First-principles data

r2SCAN+rVV10 predicts that a shorted capacitor with a tetragonal PbTiO3 (001) ferroelectric layer (P4mm) on SrRuO3(001) with SrO termination and under Ag(001) (17 cation planes thick, ending in TiO2, cubic perovskite SrRuO3 and fcc Ag strained to fit the film, abrupt single-domain model, polarized away from the top interface, at the interface that the polarization points toward) (remark: not checked against measurements; the top electrode is strained by up to 5.0%) has an areal number density of film Ti to electrode Sr contacts of 26.6 per nm², a shortest contact distance between film Ti and electrode Sr atoms of 3.44 Å, a mean contact distance between the film's titanium and the electrode's strontium atoms of 3.44 Å, an areal number density of film Pb to electrode Sr contacts of 6.6 per nm², a shortest contact distance between film Pb and electrode Sr atoms of 3.99 Å and a mean contact distance between the film's lead and the electrode's strontium atoms of 3.99 Å.